Compound; System; Method; Remark; Result
gaseous SiMe2(OSiMe3)2; name: octamethyltrisiloxane; G0W0@ωB97X-D3(BJ)//ωB97X-D3(BJ); not checked against measurements; "binding energy of occupied level 18, counted from the highest, with levels of like energy grouped 22.0 eV; binding energy of occupied level 19, counted from the highest, with levels of like energy grouped 22.8 eV; binding energy of occupied level 20, counted from the highest, with levels of like energy grouped 23.0 eV; binding energy of occupied level 21, counted from the highest, with levels of like energy grouped 29.7 eV; binding energy of occupied level 22, counted from the highest, with levels of like energy grouped 30.4 eV"
gaseous CF3SO3H; name: trifluoromethanesulfonic acid; G0W0@ωB97X-D3(BJ)//ωB97X-D3(BJ); not checked against measurements; "binding energy of occupied level 18, counted from the highest, with levels of like energy grouped 36.6 eV; binding energy of occupied level 19, counted from the highest, with levels of like energy grouped 39.4 eV"